We ran r2SCAN+rVV10 on the ligand transfer F* + Al(CH3)3 → CH3* + AlF(CH3)2, which hands CH3 to a top Al atom (originally bonded to 5 F) on α-AlF3(01-12) at its fivefold site (1.92 nm² cell) (remark: not checked against measurements) and found that its energy of the deepest minimum found relative to the separated reactants is -2.42 eV and its reaction energy from the most strongly bound state found to the separated products is 3.14 eV.